Computed values

bare Pt(111) surface, HfCl4 adsorbed on a full inhibitor layer of acetylacetone (enol) (bound by Hacac → C5H7O2* + ½ H2; 2.4 per nm²), simulation cell cross-section 1.67 nm² by transition-state theory on optB88-vdW//r2SCAN+rVV10 (remark: not checked against measurements; with estimated vibrations) -> kB T² d ln k_des/dT for molecular desorption at 250 °C 0.93 eV, base-10 logarithm of the rate constant for desorption of the intact molecule in s⁻¹ at 150 °C 6.0, base-10 logarithm of the rate constant for desorption of the intact molecule in s⁻¹ at 250 °C 8.2, base-10 logarithm of the rate constant for desorption of the intact molecule in s⁻¹ at 350 °C 9.6
gaseous La(OH)2, name: dihydroxolanthanum by r2SCAN-D4//ωB97X-D3(BJ) (remark: not checked against measurements) -> vertical ionization potential 5.09 eV, adiabatic IE 4.94 eV, vertical electron affinity 0.41 eV, adiabatic electron affinity (AEA) 0.39 eV, vertical detachment energy of the anion 0.45 eV
TiSi2 (Fddd), H bound to the Ti vacancy, H coordinated by 2 Si and 1 Ti, vacancy formation energy included, H referenced to H2 gas and removed Ti to elemental Ti by r²SCAN (remark: not checked against measurements) -> heat of solution without zero-point correction 4.46 eV, solution energy E_sol including zero-point energy 4.50 eV
gaseous HfCl2(NH2)2, name: diamidodichlorohafnium by binary-encounter-Bethe (BEB) theory on Hartree-Fock orbitals with an ωB97M-V threshold (remark: not checked against measurements; Hartree-Fock's electronic state may differ from DFT's) -> total ionization cross section at an incident electron energy of 10 eV 0.00719 Å², total ionization cross section at an incident electron energy of 12 eV 0.306 Å², total ionization cross section at an incident electron energy of 15 eV 1.92 Å², total ionization cross section at an incident electron energy of 20 eV 5.49 Å², total ionization cross section at an incident electron energy of 30 eV 10.2 Å², total ionization cross section at an incident electron energy of 50 eV 14.0 Å²
gas-phase dissociative ionization e⁻ + Y(OMe) → Y⁺ + OCH3 + 2 e⁻ by CCSD(T)//ωB97X-D3(BJ) (remark: not checked against measurements; a ground state's spin is unsure) -> thermodynamic energy threshold E_thr at 0 K 11.43 eV
gas-phase reaction GeMe3(OMe) → GeMe3 + OMe by PBE0-D3(BJ) (remark: not checked against measurements) -> bond dissociation enthalpy at 298 K 368.6 kJ mol⁻¹, ΔrS(298 K, 1 bar) 165 J/(mol K)
alpha-Al2O3 (R-3c), Sb on Al's site, charge +2, no free-carrier scattering, 1e20 defects/cm³, 300 K, relaxation-time approximation by r2SCAN + T-matrix and Boltzmann transport (remark: this method missed its lab check on dopants that give free carriers; the defect's scattering is probably a little low) -> 50% accumulation frequency of the lattice thermal conductivity 3.9 THz, phonon mean free path ℓ at which the normalised accumulated κ is 50% 45 nm
isolated neutral He–Sn diatomic system, state: lowest found, energy reference: free atoms by scalar-relativistic CCSD(T) (remark: not checked against measurements) -> interaction energy at a separation of 0.35 Å 604.3 eV, interaction energy at a separation of 0.4 Å 427.4 eV, interaction energy at a separation of 0.45 Å 310.9 eV, interaction energy at a separation of 0.5 Å 232.3 eV, interaction energy at a separation of 0.6 Å 138.8 eV, interaction energy at a separation of 0.7 Å 87.44 eV
α-cristobalite SiO2(101) with 4.9 Q³ silanols/nm², C atom (in C6H15HfN2; bonded to H, N, C and Hf) of the adsorbed product of the step O-Hf(NEtMe)3* → O-Hf(NEtMe)(NMeCHMe)* + HNEtMe (earlier: Hf(NEtMe)4 binds at O-H and loses NEtMe as HNEtMe), adsorbed at an areal density of 0.61/nm² by r2SCAN ΔSCF on r2SCAN+rVV10 geometries (remark: its lab check passed, but had no case like this; the product may have lower forms) -> C 1s BE (vs. E_vac of the adsorbate-free surface, one-point calibration to experiment) 288.84 eV
single W adatom on suspended single-layer 1H-MoS2 containing one S vacancy in its upper face, at 4% biaxial tension, adsorbed from above, 80-atom sheet supercell by HSE06+rVV10 on r2SCAN+rVV10 geometries -> energy of the highest occupied state referenced to the atom-side vacuum level -6.02 eV, E_LUMO vs. vacuum level on the side with the atom -5.02 eV
MgO, point defect H_i, N_defect = 1e20 cm^-3, charge state -1, free-carrier scattering omitted by r2SCAN + T-matrix and Boltzmann transport (remark: this method missed its lab check on dopants that give free carriers; the defect's scattering is probably a little low) -> 200 K lattice thermal conductivity 58.0 W m-1 K-1, 400 K lattice thermal conductivity 31.2 W m-1 K-1, 600 K lattice thermal conductivity 20.8 W m-1 K-1
gaseous TiCl2(OtBu), name: (tert-butoxo)dichlorotitanium by ωB97M-V without VV10//ωB97X-D3(BJ) (remark: not checked against measurements) -> mean electronic polarisability at zero frequency 17.7 Å3
AlN, point defect As_Al, charge -2, atom: As with 3 N at 2.02 to 2.50 Å, part of the defect by r²SCAN -> ground-state q_Bader(As) 0.20 e
hexagonal close-packed Ru(0001) with one O adsorbate per cell, surface unit cell of area 101 Å² by r²SCAN -> average Ru–O bond length between deposited atoms and the substrate 1.99 angstrom
diamond-cubic Ge (Fd-3m), interstitial Mo by r²SCAN -> dNN(Mo–Ge) at q = +1 2.46 angstrom
amorphous InGaZnO4, O atom (bonded to 1 In, 1 Ga and 1 Zn; 2.70 Å from the defect) at an O vacancy holding one H (charge +1; as H on metal; the missing O was bonded to 3 In and 1 Ga; nearest metals In at 1.9 Å, In at 2.1 Å, Ga at 2.4 Å, In at 2.4 Å and Ga at 3.3 Å) by HSE06 on r2SCAN geometries (remark: such values missed their lab check; a learned potential made the glass; includes a lasting rearrangement of the glass; the sign means little, as η is near 1) -> ¹⁷O quadrupolar coupling constant C_Q 4.97 MHz
OH/H-terminated Si(100)-(2×1) (one of each per dimer, all OH on the same side of the dimer row), band of the antisymmetric Hf-Cl stretch of Cl bonded to Hf (one mode per cell) at the reacting site after the step O-H* + HfCl4 → O-HfCl3* + HCl, supercell cross-section 1.2 nm² by r2SCAN+rVV10 (remark: the product may have lower forms) -> ⟨d⟩ of the stretching bonds 2.341 angstrom, longitudinal Cartesian force constant between the bonded atoms 13.2 eV/Å²
hydroxylated (-111) surface of monoclinic HfO2 with 2.3 terminal and 2.3 bridging OH groups per nm², C atom (in C8H13HfO; bonded to 3 H and C) of the adsorbed product of the step O-H* + Hf(MeCp)2Me(OMe) → O-Hf(MeCp)Me(OMe)* + MeCpH, adsorbed at an areal density of 0.76/nm² by r2SCAN ΔSCF on r2SCAN+rVV10 geometries (remark: its lab check passed, but had no case like this; the product may have lower forms) -> C 1s BE (vs. E_vac of the adsorbate-free surface, one-point calibration to experiment) 290.16 eV
amorphous In-Ga-Zn oxide (In:Ga:Zn = 3:1:2), In atom (bonded to 6 O at 2.05 to 2.39 Å), defect-free, quenched sample 3 by HSE06 on r2SCAN geometries (remark: such values missed their lab check, which had only other elements; a learned potential made the glass) -> ¹¹⁵In nuclear quadrupole coupling constant (C_Q) -293 MHz
gas-phase reaction Al(dmap)I2 → AlI2 + dmap, dmap: 1-dimethylamino-2-propoxide by PBE0-D3(BJ) (remark: not checked against measurements) -> reaction enthalpy at 298 K 545.7 kJ mol⁻¹, entropy change of the reaction at 298 K and 1 bar 221 J/(mol K)
Mo at the Σ7 (321)[-111] symmetric tilt grain boundary in fcc Rh, substituting for Rh 2.4 Å from the boundary plane, one solute atom per 0.81 nm² by r²SCAN (remark: this method missed its lab check) -> energy of the segregated solute minus that of the solute on a substitutional site in bulk Rh 0.20 eV
monoclinic ZrO2, point defect V_O, O site type: 4 × Zr at mean 2.21 Å, spin polarization 1 μB at q = +1 and 0 μB at q = 0, metastable minimum used for q = +1 by r²SCAN (remark: the host also self-traps holes; such barriers missed their lab check, and real ones can be far lower) -> classical thermal barrier for hole capture from the 1D configuration-coordinate model, starting charge state 0 1.44 eV, ΔEb for h⁺ capture (Marcus), initial charge state 0 1.36 eV
gas-phase reaction SiMe3(CF3) → SiMe3 + CF3 by a collision-limit estimate on r2SCAN-D4//PBE0-D3(BJ) (remark: not checked against measurements) -> log₁₀ of the upper-bound high-pressure-limit rate coefficient in s⁻¹ at 200 °C -20.1, log₁₀ of the upper-bound high-pressure-limit rate coefficient in s⁻¹ at 300 °C -13.2, log₁₀ of the upper-bound high-pressure-limit rate coefficient in s⁻¹ at 400 °C -8.4
•Ge≡Ge3 defect near the SiO2/Ge(001) interface, 0.7 Å into the Ge from interface 1, total charge 0, reaction: Ge• + H2 → Ge-H + H by LC-ωPBE (remark: one path at one site in one model; not checked against measurements) -> activation energy of the forward reaction 1.35 eV, activation energy for the reverse reaction, Ea,r 0.15 eV, energy of reaction (final minus initial state) 1.20 eV